First-principles data

When a near-interfacial (V_O + F) defect in the a-Al2O3/bixbyite In2O3(001) heterostructure (0.0 Å into the amorphous Al2O3 from interface 2) is calculated with HSE (remark: one site in one model; shallow levels aren't counted), the charge state q of lowest formation energy for EF from VBM to CBM of bixbyite In2O3 is 1 e.